Relaxed structures from a DFT study of SiH2I adsorbed on Ni-terminated δ-Ni2Si(100) (axes b < a < c) precovered with 5.7 I per nm²

They can include metastable forms and reference structures, such as a clean host or a free molecule. Learned potentials proposed many of the starting structures, and made any amorphous part.

A slab (H2I7Ni48Si25), relaxed in rev-vdW-DF2 with the first 32 atoms held:
82
Lattice="10.2355 0 0 -0.551 10.2207 0 0 0 22.5" pbc="T T F"
Ni 0.311 1.679 6
Ni 7.85 4.234 6
Ni 5.154 6.789 6
Ni 2.457 9.344 6
Ni 4.737 0.949 6.646
Ni 2.041 3.504 6.646
Ni 9.58 6.059 6.646
Ni 6.883 8.614 6.646
Si 9.008 0.055 6.872
Si 6.311 2.61 6.872
Si 3.615 5.165 6.872
Si 0.918 7.72 6.872
Si 2.542 1.332 7.232
Si -0.155 3.887 7.232
Si 7.384 6.443 7.232
Si 4.687 8.998 7.232
Ni 8.507 2.226 7.459
Ni 5.81 4.782 7.459
Ni 3.114 7.337 7.459
Ni 0.417 9.892 7.459
Ni 6.777 0.401 8.104
Ni 4.081 2.956 8.104
Ni 1.384 5.511 8.104
Ni 8.923 8.067 8.104
Ni 0.762 2.154 8.508
Ni 8.3 4.709 8.508
Ni 5.604 7.264 8.508
Ni 2.907 9.819 8.508
Ni 9.268 0.329 9.154
Ni 6.571 2.884 9.154
Ni 3.874 5.439 9.154
Ni 1.178 7.994 9.154
Si 4.992 1.215 9.326
Si 2.294 3.776 9.328
Si 9.83 6.319 9.328
Si 7.13 8.878 9.393
Si 0.666 10.152 9.746
Si 8.746 2.492 9.757
Si 6.041 5.031 9.772
Si 3.36 7.591 9.767
Ni 2.795 1.601 9.907
Ni 0.095 4.15 9.926
Ni 7.619 6.697 9.94
Ni 4.938 9.26 9.947
Ni 9.343 8.482 10.547
Ni 7.192 0.867 10.598
Ni 4.5 3.418 10.607
Ni 1.831 5.961 10.592
Ni 0.374 1.758 11.012
Ni 7.91 4.293 11.003
Ni 5.224 6.869 10.992
Ni 2.498 9.401 11.014
Ni 4.729 0.944 11.583
Ni 2.032 3.518 11.587
Ni 9.582 6.05 11.594
Si 9.05 0.081 11.728
Ni 6.892 8.593 11.763
Si 0.93 7.707 11.911
Si 6.28 2.615 11.961
Si 3.589 5.144 11.995
Si 2.507 1.307 12.201
Ni 8.473 2.192 12.306
Si -0.183 3.872 12.257
Ni 5.782 4.775 12.28
Si 7.414 6.411 12.279
Ni 3.103 7.311 12.287
Si 4.661 8.981 12.272
Ni 0.398 9.881 12.275
Ni 6.689 0.422 13.081
Ni 4.007 2.873 13.056
Ni 1.319 5.501 13.062
Ni 9.014 8.083 13.059
H -0.45 9.437 13.605
H 7.928 0.421 14.121
Si 7.308 9.007 14.11
I 6.402 5.407 14.636
I 9.269 2.743 14.68
I 3.491 8.065 14.658
I 2.592 4.092 14.806
I 5.208 1.489 14.858
I -0.141 6.66 14.878
I 7.036 8.775 16.572

A slab (H2I7Ni48Si25), relaxed in rev-vdW-DF2 with the first 32 atoms held:
82
Lattice="10.2355 0 0 -0.551 10.2207 0 0 0 22.5" pbc="T T F"
Ni 0.311 1.679 6
Ni 7.85 4.234 6
Ni 5.154 6.789 6
Ni 2.457 9.344 6
Ni 4.737 0.949 6.646
Ni 2.041 3.504 6.646
Ni 9.58 6.059 6.646
Ni 6.883 8.614 6.646
Si 9.008 0.055 6.872
Si 6.311 2.61 6.872
Si 3.615 5.165 6.872
Si 0.918 7.72 6.872
Si 2.542 1.332 7.232
Si -0.155 3.887 7.232
Si 7.384 6.443 7.232
Si 4.687 8.998 7.232
Ni 8.507 2.226 7.459
Ni 5.81 4.782 7.459
Ni 3.114 7.337 7.459
Ni 0.417 9.892 7.459
Ni 6.777 0.401 8.104
Ni 4.081 2.956 8.104
Ni 1.384 5.511 8.104
Ni 8.923 8.067 8.104
Ni 0.762 2.154 8.508
Ni 8.3 4.709 8.508
Ni 5.604 7.264 8.508
Ni 2.907 9.819 8.508
Ni 9.268 0.329 9.154
Ni 6.571 2.884 9.154
Ni 3.874 5.439 9.154
Ni 1.178 7.994 9.154
Si 4.999 1.217 9.333
Si 2.3 3.774 9.306
Si 7.137 8.882 9.315
Si 9.832 6.332 9.35
Si 8.745 2.491 9.753
Si 6.044 5.027 9.771
Si 3.355 7.588 9.762
Si 0.661 10.147 9.755
Ni 2.793 1.592 9.898
Ni 0.097 4.151 9.892
Ni 7.625 6.697 9.913
Ni 4.94 9.26 9.917
Ni 7.225 0.889 10.625
Ni 4.518 3.396 10.602
Ni 1.807 5.978 10.598
Ni 9.357 8.517 10.581
Ni 0.314 1.708 11.034
Ni 7.892 4.274 11.017
Ni 5.198 6.847 10.999
Ni 2.503 9.375 11.021
Ni 2.03 3.468 11.54
Ni 4.762 0.907 11.585
Ni 9.539 6.07 11.619
Ni 6.902 8.599 11.57
Si 8.99 0.055 11.95
Si 6.295 2.587 12.005
Si 3.573 5.128 11.953
Si 0.901 7.699 11.976
Si 2.515 1.259 12.169
Si -0.203 3.846 12.156
Si 7.336 6.453 12.245
Si 4.704 8.931 12.229
Ni 5.763 4.758 12.295
Ni 3.083 7.296 12.335
Ni 0.407 9.862 12.324
Ni 8.478 2.209 12.445
Ni 3.99 2.835 13.024
Ni 1.318 5.386 13.017
Ni 6.766 0.286 13.085
Ni 8.927 8.135 13.103
Si -0.039 9.793 14.504
I 2.37 3.81 14.744
I 6.202 5.457 14.659
I -0.317 6.331 14.699
I 3.444 7.914 14.749
I 5.102 1.336 14.758
I 8.708 2.813 14.857
H 0.331 0.967 15.013
I 7.533 9.211 15.071
H 0.612 8.996 15.583

A slab (H2I7Ni48Si25), relaxed in rev-vdW-DF2 with the first 32 atoms held:
82
Lattice="10.2355 0 0 -0.551 10.2207 0 0 0 22.5" pbc="T T F"
Ni 0.311 1.679 6
Ni 7.85 4.234 6
Ni 5.154 6.789 6
Ni 2.457 9.344 6
Ni 4.737 0.949 6.646
Ni 2.041 3.504 6.646
Ni 9.58 6.059 6.646
Ni 6.883 8.614 6.646
Si 9.008 0.055 6.872
Si 6.311 2.61 6.872
Si 3.615 5.165 6.872
Si 0.918 7.72 6.872
Si 2.542 1.332 7.232
Si -0.155 3.887 7.232
Si 7.384 6.443 7.232
Si 4.687 8.998 7.232
Ni 8.507 2.226 7.459
Ni 5.81 4.782 7.459
Ni 3.114 7.337 7.459
Ni 0.417 9.892 7.459
Ni 6.777 0.401 8.104
Ni 4.081 2.956 8.104
Ni 1.384 5.511 8.104
Ni 8.923 8.067 8.104
Ni 0.762 2.154 8.508
Ni 8.3 4.709 8.508
Ni 5.604 7.264 8.508
Ni 2.907 9.819 8.508
Ni 9.268 0.329 9.154
Ni 6.571 2.884 9.154
Ni 3.874 5.439 9.154
Ni 1.178 7.994 9.154
Si 4.985 1.215 9.343
Si 2.295 3.769 9.345
Si 9.837 6.32 9.314
Si 7.133 8.887 9.387
Si 8.749 2.483 9.759
Si 6.047 5.034 9.76
Si 3.352 7.589 9.767
Si 0.658 10.142 9.761
Ni 2.78 1.584 9.933
Ni 0.095 4.146 9.926
Ni 7.633 6.709 9.919
Ni 4.938 9.257 9.942
Ni 7.167 0.893 10.593
Ni 4.482 3.391 10.571
Ni 1.841 5.95 10.596
Ni 9.367 8.493 10.597
Ni 0.382 1.752 11.01
Ni 7.922 4.28 11.009
Ni 5.214 6.875 10.99
Ni 2.503 9.402 11
Ni 4.707 0.942 11.613
Ni 2.037 3.494 11.617
Ni 9.603 6.033 11.565
Si 9.027 0.093 11.723
Ni 6.875 8.61 11.727
Si 6.273 2.618 11.991
Si 3.603 5.136 11.999
Si 0.923 7.687 11.964
Ni 5.803 4.793 12.172
Si 7.384 6.385 12.209
Si 2.521 1.322 12.275
Ni 8.471 2.198 12.306
Si -0.162 3.858 12.267
Ni 3.106 7.309 12.28
Si 4.647 8.997 12.271
Ni 0.375 9.853 12.31
Ni 4.097 2.961 13.036
Ni 6.698 0.426 13.074
Ni 1.347 5.49 13.055
Ni 8.938 7.916 13.061
H 7.895 0.388 14.146
Si 7.254 8.972 14.096
H 8.884 9.147 14.095
I 3.765 7.853 14.649
I 1.593 0.362 14.66
I 8.984 3.032 14.667
I 2.686 4.163 14.818
I 5.3 1.585 14.87
I -0.112 6.603 14.881
I 6.98 8.494 16.522

A slab (H2I7Ni48Si25), relaxed in rev-vdW-DF2 with the first 32 atoms held:
82
Lattice="10.2355 0 0 -0.551 10.2207 0 0 0 22.5" pbc="T T F"
Ni 0.311 1.679 6
Ni 7.85 4.234 6
Ni 5.154 6.789 6
Ni 2.457 9.344 6
Ni 4.737 0.949 6.646
Ni 2.041 3.504 6.646
Ni 9.58 6.059 6.646
Ni 6.883 8.614 6.646
Si 9.008 0.055 6.872
Si 6.311 2.61 6.872
Si 3.615 5.165 6.872
Si 0.918 7.72 6.872
Si 2.542 1.332 7.232
Si -0.155 3.887 7.232
Si 7.384 6.443 7.232
Si 4.687 8.998 7.232
Ni 8.507 2.226 7.459
Ni 5.81 4.782 7.459
Ni 3.114 7.337 7.459
Ni 0.417 9.892 7.459
Ni 6.777 0.401 8.104
Ni 4.081 2.956 8.104
Ni 1.384 5.511 8.104
Ni 8.923 8.067 8.104
Ni 0.762 2.154 8.508
Ni 8.3 4.709 8.508
Ni 5.604 7.264 8.508
Ni 2.907 9.819 8.508
Ni 9.268 0.329 9.154
Ni 6.571 2.884 9.154
Ni 3.874 5.439 9.154
Ni 1.178 7.994 9.154
Si 4.995 1.212 9.322
Si 2.295 3.771 9.305
Si 9.832 6.327 9.306
Si 7.132 8.886 9.322
Si 8.757 2.49 9.757
Si 6.039 5.032 9.775
Si 3.355 7.592 9.779
Si 0.654 10.133 9.775
Ni 2.788 1.584 9.892
Ni 0.091 4.147 9.917
Ni 7.622 6.702 9.892
Ni 4.93 9.253 9.944
Ni 7.218 0.866 10.569
Ni 4.505 3.404 10.581
Ni 1.808 5.958 10.563
Ni 9.347 8.514 10.581
Ni 0.352 1.674 11.045
Ni 7.843 4.273 11.045
Ni 5.208 6.825 11.023
Ni 2.489 9.4 11.023
Ni 2.036 3.438 11.537
Ni 9.514 6.051 11.538
Ni 4.719 0.943 11.571
Ni 6.878 8.597 11.571
Si 8.968 0.027 12.028
Si 6.285 2.568 12.027
Si 3.531 5.111 12.015
Si 0.869 7.633 12.015
Si 2.525 1.277 12.236
Si -0.162 3.88 12.232
Si 7.329 6.423 12.236
Ni 8.519 2.24 12.315
Ni 3.101 7.324 12.266
Si 4.736 9.05 12.333
Ni 5.755 4.758 12.355
Ni 0.397 9.835 12.357
Ni 1.335 5.46 12.911
Ni 6.835 0.463 12.976
Ni 4.086 2.941 13.039
Ni 8.907 8.071 13.039
Si 8.557 2.284 14.528
I 3.738 8.005 14.627
I 5.197 4.41 14.824
I 0.071 9.266 14.827
I 2.982 1.646 14.913
I 7.663 6.91 14.913
H 9.812 1.82 15.183
H 8.028 3.513 15.182
I 0.877 4.987 15.26
I 6.897 0.535 15.513

A slab (H2I7Ni48Si25), relaxed in rev-vdW-DF2 with the first 32 atoms held:
82
Lattice="10.2355 0 0 -0.551 10.2207 0 0 0 22.5" pbc="T T F"
Ni 0.311 1.679 6
Ni 7.85 4.234 6
Ni 5.154 6.789 6
Ni 2.457 9.344 6
Ni 4.737 0.949 6.646
Ni 2.041 3.504 6.646
Ni 9.58 6.059 6.646
Ni 6.883 8.614 6.646
Si 9.008 0.055 6.872
Si 6.311 2.61 6.872
Si 3.615 5.165 6.872
Si 0.918 7.72 6.872
Si 2.542 1.332 7.232
Si -0.155 3.887 7.232
Si 7.384 6.443 7.232
Si 4.687 8.998 7.232
Ni 8.507 2.226 7.459
Ni 5.81 4.782 7.459
Ni 3.114 7.337 7.459
Ni 0.417 9.892 7.459
Ni 6.777 0.401 8.104
Ni 4.081 2.956 8.104
Ni 1.384 5.511 8.104
Ni 8.923 8.067 8.104
Ni 0.762 2.154 8.508
Ni 8.3 4.709 8.508
Ni 5.604 7.264 8.508
Ni 2.907 9.819 8.508
Ni 9.268 0.329 9.154
Ni 6.571 2.884 9.154
Ni 3.874 5.439 9.154
Ni 1.178 7.994 9.154
Si 4.996 1.228 9.301
Si 2.299 3.781 9.313
Si 9.84 6.331 9.305
Si 7.144 8.894 9.33
Si 8.75 2.483 9.75
Si 6.047 5.034 9.748
Si 3.365 7.599 9.733
Si 0.651 10.145 9.753
Ni 2.785 1.598 9.885
Ni 0.092 4.154 9.903
Ni 7.63 6.708 9.871
Ni 4.939 9.269 9.883
Ni 7.221 0.883 10.627
Ni 4.533 3.426 10.627
Ni 1.864 5.981 10.605
Ni 9.352 8.525 10.642
Ni 7.846 4.23 11.039
Ni 5.153 6.786 11.04
Ni 0.307 1.676 11.063
Ni 2.445 9.328 11.062
Ni 4.682 0.947 11.524
Ni 1.996 3.502 11.542
Ni 9.53 6.061 11.544
Ni 6.851 8.603 11.576
Si 0.923 7.662 11.919
Si 8.963 0.036 11.964
Si 6.268 2.562 12.015
Si 3.595 5.129 11.985
Si 2.433 1.251 12.129
Si 7.286 6.356 12.109
Si 4.595 8.941 12.123
Si 9.992 3.866 12.173
Ni 0.345 9.802 12.449
Ni 8.466 2.182 12.46
Ni 5.768 4.715 12.458
Ni 3.103 7.284 12.505
Ni 6.573 0.312 13.047
Ni 3.886 2.833 13.048
Ni 1.254 5.473 13.022
Ni 8.725 7.87 13.149
H 8.726 6.713 14.234
Si 0.128 6.71 14.495
I 4.794 1.131 14.726
I 2.121 3.742 14.689
I 6.867 8.796 14.685
I 8.784 2.397 14.928
I 6.135 4.938 14.907
I 3.424 7.388 14.996
I 0.341 9.359 14.957
H -0.045 6.302 15.93
